DFT results

* vacancy-compensated Co-doped Pca2₁ ZrO2, Co on 6.25% of cation sites and vacancies on 3.12% of O sites, mechanically free, single Zr30Co2O62 SQS, monodomain, long axis as 1, polarization as 3, sign of P taken from the fluorite reference: r²SCAN (remark: not checked against measurements) piezoelectric constant d33 -0.9 pm/V, piezoelectric constant d31 -3.8 pm/V, piezoelectric constant d32 -3.6 pm/V, piezoelectric constant d15 -3.9 pm/V, piezoelectric constant d24 8.4 pm/V, piezoelectric constant d33,f of a clamped film (along c) -3.12 pm/V
* wurtzite Al0.67Sc0.33N with In on 2.08% of the cation sites, stress-free, one quasi-random Al31Sc16InN48 cell, single domain: HSE06 (remark: the same calculation in r2SCAN+rVV10 missed its lab check) piezoelectric constant d33 22.3 pm/V, piezoelectric constant d31 -8.0 pm/V, piezoelectric constant d15 -2.3 pm/V, piezoelectric constant d33,f of a clamped film (along c) 12.00 pm/V
* wurtzite-structure GaN containing 12.5 at.% zinc and 12.5 at.% titanium relative to total cations, zero stress, one Ga36Zn6Ti6N48 special quasirandom structure (SQS), single-domain: HSE06 (remark: the same calculation in r2SCAN+rVV10 missed its lab check) piezoelectric constant d33 3.9 pm/V, piezoelectric constant d31 -1.7 pm/V, piezoelectric constant d15 -2.4 pm/V, piezoelectric constant d33,f of a clamped film (along c) 2.72 pm/V
* wurtzite GaN with 12.5% B on the cation sublattice, zero stress, one Ga42B6N48 special quasirandom structure (SQS), single-domain: HSE06 (remark: the same calculation in r2SCAN+rVV10 missed its lab check; functionals disagree widely) piezoelectric constant d33 1.3 pm/V, piezoelectric constant d33,f of a clamped film (along c) 0.90 pm/V
* wurtzite-structure Al0.75Sc0.25N containing 2.08 at.% magnesium and 2.08 at.% silicon relative to total cations, zero stress, one Al34Sc12SiMgN48 special quasirandom structure (SQS), single-domain: HSE06 (remark: the same calculation in r2SCAN+rVV10 missed its lab check) piezoelectric constant d33 14.1 pm/V, piezoelectric constant d31 -5.3 pm/V, piezoelectric constant d15 -2.6 pm/V, piezoelectric constant d33,f of a clamped film (along c) 8.75 pm/V
* vacancy-compensated Be-doped Pca2₁ Hf0.5Zr0.5O2, Be on 3.12% of cation sites and vacancies on 1.56% of O sites, mechanically free, single Zr16Hf15BeO63 SQS, monodomain, long axis as 1, polarization as 3, sign of P taken from the fluorite reference: r²SCAN (remark: not checked against measurements) piezoelectric constant d33 -1.6 pm/V, piezoelectric constant d31 -3.3 pm/V, piezoelectric constant d32 -2.3 pm/V, piezoelectric constant d15 -3.2 pm/V, piezoelectric constant d24 7.9 pm/V, piezoelectric constant d33,f of a clamped film (along c) -3.22 pm/V
* Y,Ti-codoped polar orthorhombic (Pca2_1) Hf0.5Zr0.5O2 with Y on 6.25% and Ti on 3.12% of the cation sites and compensating vacancies on 1.56% of the O sites, mechanically free, single Zr15Hf14Y2TiO63 SQS, monodomain, long axis as 1, polarization as 3, sign of P taken from the fluorite reference: LDA (remark: not checked against measurements) piezoelectric constant d33 -2.5 pm/V, piezoelectric constant d31 -0.3 pm/V, piezoelectric constant d32 -2.3 pm/V, piezoelectric constant d15 -0.7 pm/V, piezoelectric constant d24 10.0 pm/V, piezoelectric constant d33,f of a clamped film (along c) -3.41 pm/V
* vacancy-compensated Ga-doped Pca2₁ ZrO2, Ga on 6.25% of cation sites and vacancies on 1.56% of O sites, mechanically free, single Zr30Ga2O63 SQS, monodomain, long axis as 1, polarization as 3, sign of P taken from the fluorite reference: r2SCAN+rVV10 (remark: not checked against measurements) piezoelectric constant d33 -1.6 pm/V, piezoelectric constant d31 -2.1 pm/V, piezoelectric constant d32 -4.3 pm/V, piezoelectric constant d15 -3.2 pm/V, piezoelectric constant d24 14.4 pm/V, piezoelectric constant d33,f of a clamped film (along c) -3.62 pm/V
* wurtzite Al0.75Sc0.25N with 12.5% B on the cation sublattice, zero stress, one Al30Sc12B6N48 special quasirandom structure (SQS), single-domain: HSE06 (remark: the same calculation in r2SCAN+rVV10 missed its lab check) piezoelectric constant d33 20.4 pm/V, piezoelectric constant d31 -7.2 pm/V, piezoelectric constant d15 -2.0 pm/V, piezoelectric constant d33,f of a clamped film (along c) 12.29 pm/V
* polar orthorhombic (Pca21) Hf0.5Zr0.5O2 with Al on 3.12% of the cation sites, Ga on 3.12% of the cation sites and compensating vacancies on 1.56% of the O sites, stress-free, one quasi-random Hf15Zr15AlGaO63 cell, single domain, axis 1 the long one and 3 along the polarization as counted from fluorite: LDA (remark: not checked against measurements) piezoelectric constant d33 -2.9 pm/V, piezoelectric constant d31 -2.2 pm/V, piezoelectric constant d32 -2.0 pm/V, piezoelectric constant d15 -4.7 pm/V, piezoelectric constant d24 16.8 pm/V, piezoelectric constant d33,f of a clamped film (along c) -4.25 pm/V
* polar orthorhombic (Pca21) Hf0.5Zr0.5O2 with Ho on 6.25% of the cation sites and compensating vacancies on 1.56% of the O sites, stress-free, one quasi-random Hf15Zr15Ho2O63 cell, single domain, axis 1 the long one and 3 along the polarization as counted from fluorite: PBEsol (remark: not checked against measurements) piezoelectric constant d33 -2.2 pm/V, piezoelectric constant d31 -1.6 pm/V, piezoelectric constant d32 -2.6 pm/V, piezoelectric constant d15 -2.4 pm/V, piezoelectric constant d24 8.6 pm/V, piezoelectric constant d33,f of a clamped film (along c) -3.66 pm/V
* wurtzite AlN with 50% Er on the cation sublattice, zero stress, one Al24Er24N48 special quasirandom structure (SQS), single-domain: HSE06 (remark: the same calculation in r2SCAN+rVV10 missed its lab check) piezoelectric constant d33 34.0 pm/V, piezoelectric constant d31 -13.8 pm/V, piezoelectric constant d15 -2.8 pm/V, piezoelectric constant d33,f of a clamped film (along c) 15.10 pm/V
* vacancy-compensated Lu-doped Pca2₁ Hf0.5Zr0.5O2, Lu on 6.25% of cation sites and vacancies on 1.56% of O sites, mechanically free, single Hf15Zr15Lu2O63 SQS, monodomain, long axis as 1, polarization as 3, sign of P taken from the fluorite reference: LDA (remark: not checked against measurements) piezoelectric constant d33 -2.8 pm/V, piezoelectric constant d31 -0.3 pm/V, piezoelectric constant d32 -2.5 pm/V, piezoelectric constant d15 -1.2 pm/V, piezoelectric constant d24 8.5 pm/V, piezoelectric constant d33,f of a clamped film (along c) -3.76 pm/V
* polar orthorhombic (Pca21) ZrO2 with In on 6.25% of the cation sites and compensating vacancies on 1.56% of the O sites, stress-free, one quasi-random Zr30In2O63 cell, single domain, axis 1 the long one and 3 along the polarization as counted from fluorite: PBEsol (remark: not checked against measurements) piezoelectric constant d33 -1.9 pm/V, piezoelectric constant d31 -2.2 pm/V, piezoelectric constant d32 -2.6 pm/V, piezoelectric constant d15 -2.0 pm/V, piezoelectric constant d24 9.7 pm/V, piezoelectric constant d33,f of a clamped film (along c) -3.53 pm/V
* wurtzite Al0.83Sc0.17N with 2.08% La on the cation sublattice, zero stress, one Al39Sc8LaN48 special quasirandom structure (SQS), single-domain: PBEsol (remark: the same calculation in r2SCAN+rVV10 missed its lab check) piezoelectric constant d33 12.8 pm/V, piezoelectric constant d31 -5.0 pm/V, piezoelectric constant d15 -4.0 pm/V, piezoelectric constant d33,f of a clamped film (along c) 8.03 pm/V
* wurtzite GaN with Dy on 4.17% of the cation sites, stress-free, one quasi-random Ga46Dy2N48 cell, single domain: r²SCAN (remark: the same calculation in r2SCAN+rVV10 missed its lab check) piezoelectric constant d33 3.1 pm/V, piezoelectric constant d31 -1.6 pm/V, piezoelectric constant d15 -3.2 pm/V, piezoelectric constant d33,f of a clamped film (along c) 2.24 pm/V
* wurtzite-structure GaN containing 25 at.% magnesium and 12.5 at.% tantalum relative to total cations, zero stress, one Ga30Mg12Ta6N48 special quasirandom structure (SQS), single-domain: HSE06 (remark: the same calculation in r2SCAN+rVV10 missed its lab check) piezoelectric constant d33 6.4 pm/V, piezoelectric constant d31 -2.5 pm/V, piezoelectric constant d15 -2.9 pm/V, piezoelectric constant d33,f of a clamped film (along c) 4.52 pm/V
* wurtzite AlN with Mg on 6.25% of the cation sites and Mo on 2.08% of the cation sites, stress-free, one quasi-random Al44Mg3MoN48 cell, single domain: HSE06 (remark: the same calculation in r2SCAN+rVV10 missed its lab check) piezoelectric constant d33 6.6 pm/V, piezoelectric constant d31 -2.6 pm/V, piezoelectric constant d15 -2.6 pm/V, piezoelectric constant d33,f of a clamped film (along c) 4.92 pm/V
* wurtzite-structure AlN containing 4.17 at.% strontium and 4.17 at.% hafnium relative to total cations, zero stress, one Al44Sr2Hf2N48 special quasirandom structure (SQS), single-domain: r²SCAN (remark: the same calculation in r2SCAN+rVV10 missed its lab check) piezoelectric constant d33 6.9 pm/V, piezoelectric constant d31 -2.7 pm/V, piezoelectric constant d15 -3.1 pm/V, piezoelectric constant d33,f of a clamped film (along c) 5.04 pm/V
* polar orthorhombic (Pca21) Hf0.5Zr0.5O2 with Ce on 12.5% of the cation sites, stress-free, one quasi-random Hf14Zr14Ce4O64 cell, single domain, axis 1 the long one and 3 along the polarization as counted from fluorite: r²SCAN (remark: not checked against measurements) piezoelectric constant d33 -2.1 pm/V, piezoelectric constant d31 -3.6 pm/V, piezoelectric constant d32 -2.0 pm/V, piezoelectric constant d15 -3.0 pm/V, piezoelectric constant d24 7.9 pm/V, piezoelectric constant d33,f of a clamped film (along c) -3.89 pm/V
* Pca2_1 HfO2:Mo with 6.25% Mo and 3.12% charge-compensating vacancies, both on the cation sublattice, mechanically free, single Hf29Mo2O64 SQS, monodomain, long axis as 1, polarization as 3, sign of P taken from the fluorite reference: PBEsol (remark: not checked against measurements) piezoelectric constant d33 -2.4 pm/V, piezoelectric constant d31 -5.8 pm/V, piezoelectric constant d32 -1.8 pm/V, piezoelectric constant d15 -3.9 pm/V, piezoelectric constant d24 7.0 pm/V, piezoelectric constant d33,f of a clamped film (along c) -4.59 pm/V
* wurtzite-structure GaN containing 25 at.% zinc and 25 at.% zirconium relative to total cations, zero stress, one Ga24Zn12Zr12N48 special quasirandom structure (SQS), single-domain: PBEsol (remark: the same calculation in r2SCAN+rVV10 missed its lab check) piezoelectric constant d33 28.2 pm/V, piezoelectric constant d31 -10.2 pm/V, piezoelectric constant d15 -4.2 pm/V, piezoelectric constant d33,f of a clamped film (along c) 15.53 pm/V
* wurtzite-structure AlN containing 25 at.% zinc and 25 at.% zirconium relative to total cations, zero stress, one Al24Zn12Zr12N48 special quasirandom structure (SQS), single-domain: LDA (remark: the same calculation in r2SCAN+rVV10 missed its lab check) piezoelectric constant d33 26.7 pm/V, piezoelectric constant d31 -9.9 pm/V, piezoelectric constant d15 -4.0 pm/V, piezoelectric constant d33,f of a clamped film (along c) 14.05 pm/V
* wurtzite-structure AlN containing 16.7 at.% boron and 16.7 at.% gadolinium relative to total cations, zero stress, one Al32B8Gd8N48 special quasirandom structure (SQS), single-domain: HSE06 (remark: the same calculation in r2SCAN+rVV10 missed its lab check) piezoelectric constant d33 9.3 pm/V, piezoelectric constant d31 -4.2 pm/V, piezoelectric constant d15 -4.0 pm/V, piezoelectric constant d33,f of a clamped film (along c) 5.90 pm/V
* wurtzite BeO with 16.7% Zn on the cation sublattice, zero stress, one Be40Zn8O48 special quasirandom structure (SQS), single-domain: LDA (remark: not checked against measurements) piezoelectric constant d33 2.0 pm/V, piezoelectric constant d31 -1.1 pm/V, piezoelectric constant d15 -1.7 pm/V, piezoelectric constant d33,f of a clamped film (along c) 1.44 pm/V
* polar orthorhombic (Pca21) ZrO2 with Y on 3.12% of the cation sites and V on 3.12% of the cation sites, stress-free, one quasi-random Zr30YVO64 cell, single domain, axis 1 the long one and 3 along the polarization as counted from fluorite: r2SCAN+rVV10 (remark: not checked against measurements) piezoelectric constant d33 -2.6 pm/V, piezoelectric constant d31 -4.8 pm/V, piezoelectric constant d32 -3.3 pm/V, piezoelectric constant d15 -5.1 pm/V, piezoelectric constant d24 9.3 pm/V, piezoelectric constant d33,f of a clamped film (along c) -4.96 pm/V
* GaN (wurtzite), Ge content 18.8% of cation sites, compensating cation vacancies 6.25% of cation sites, zero stress, one Ga36Ge9N48 special quasirandom structure (SQS), single-domain: r2SCAN+rVV10 (remark: this method missed its lab check) piezoelectric constant d33 2.9 pm/V, piezoelectric constant d31 -1.5 pm/V, piezoelectric constant d15 -3.4 pm/V, piezoelectric constant d33,f of a clamped film (along c) 2.20 pm/V
* wurtzite BeO with Zn on 33.3% of the cation sites, stress-free, one quasi-random Be32Zn16O48 cell, single domain: HSE06 (remark: not checked against measurements) piezoelectric constant d33 2.4 pm/V, piezoelectric constant d31 -1.3 pm/V, piezoelectric constant d15 -2.1 pm/V, piezoelectric constant d33,f of a clamped film (along c) 1.58 pm/V
* wurtzite-structure AlN containing 25 at.% zinc and 12.5 at.% vanadium relative to total cations, zero stress, one Al30Zn12V6N48 special quasirandom structure (SQS), single-domain: HSE06 (remark: the same calculation in r2SCAN+rVV10 missed its lab check) piezoelectric constant d33 5.9 pm/V, piezoelectric constant d31 -2.3 pm/V, piezoelectric constant d15 -1.8 pm/V, piezoelectric constant d33,f of a clamped film (along c) 4.21 pm/V
* wurtzite-structure Al0.67Sc0.33N containing 2.08 at.% magnesium and 2.08 at.% hafnium relative to total cations, zero stress, one Al30Sc16HfMgN48 special quasirandom structure (SQS), single-domain: r2SCAN+rVV10 (remark: this method missed its lab check) piezoelectric constant d33 25.4 pm/V, piezoelectric constant d31 -9.1 pm/V, piezoelectric constant d15 -2.3 pm/V, piezoelectric constant d33,f of a clamped film (along c) 13.16 pm/V
* scandium-doped wurtzite GaN (33.3% of cation sites) with dopants only in alternate basal planes, relaxed lattice, Ga32Sc16N48 simulation cell, single ferroelectric domain: r²SCAN (remark: the same calculation in r2SCAN+rVV10 missed its lab check) piezoelectric constant d33 7.4 pm/V, piezoelectric constant d31 -3.1 pm/V, piezoelectric constant d15 -4.1 pm/V, piezoelectric constant d33,f of a clamped film (along c) 4.68 pm/V
* vacancy-compensated Sr-doped Pca2₁ Hf0.5Zr0.5O2, Sr on 3.12% of cation sites and vacancies on 1.56% of O sites, mechanically free, single Zr16Hf15SrO63 SQS, monodomain, long axis as 1, polarization as 3, sign of P taken from the fluorite reference: r2SCAN+rVV10 (remark: not checked against measurements) piezoelectric constant d33 -2.4 pm/V, piezoelectric constant d31 -2.0 pm/V, piezoelectric constant d32 -3.1 pm/V, piezoelectric constant d15 -2.7 pm/V, piezoelectric constant d24 6.8 pm/V, piezoelectric constant d33,f of a clamped film (along c) -4.02 pm/V